Simulation summary

Calculations on interstitial O near the Al2O3/GaN(0001) interface (2.2 Å into the GaN from interface 1, the Ga face, (0001), of GaN against Al2O3, bonded to 4 Ga at charge +2, bonded to 3 Ga at charge -2) with TASK (remark: one site in one model; shallow levels aren't counted; includes a wider rearrangement of the stack; the defect moves or rebonds away from this site; its depth differs with its charge) yield a stable charge with the Fermi level at the VBM of GaN of 2 e and a stable charge with the Fermi level at the CBM of GaN of -2 e.

With TASK, we obtain for Ge on Ga's site with added H near the interface of SiO2 on the polar faces of GaN (3.2 Å into the GaN from interface 1, the Ga face, (0001), of GaN against SiO2) (remark: one site in one model; shallow levels aren't counted) a stable charge with the Fermi level at the VBM of GaN of 2 e and a stable charge with the Fermi level at the CBM of GaN of 0.00 e.

With HSE06, we obtain for an N vacancy with added F near the interface of Si3N4 on the polar faces of GaN (3.9 Å into the GaN from interface 1, the Ga face, (0001), of GaN against Si3N4) (remark: one site in one model; shallow levels aren't counted) a stable charge with the Fermi level at the VBM of GaN of 2 e and a stable charge with the Fermi level at the CBM of GaN of 0.00 e.